Compound & Symmetry & Theory & Remark & Result \\
\hline
CsAgCl$_{2}$ & #166 & r2SCAN & without LO-TO splitting & highest zone-center phonon 181 cm⁻¹ \\
K$_{3}$MoO$_{3}$F$_{3}$ & #146 & r2SCAN & - & magnetic moment 0.00 μB per atom \\
Cu$_{2}$Ag$_{7}$AuAlO$_{2}$ & #156 & r2SCAN+rVV10 & - & density 10.11 g/cm³; cohesive energy 4.04 eV/atom; states at Fermi level 0.202 per eV per atom \\
La$_{4}$AsO$_{4}$I & #123 & HSE06 & - & calculated band gap 0.40 eV \\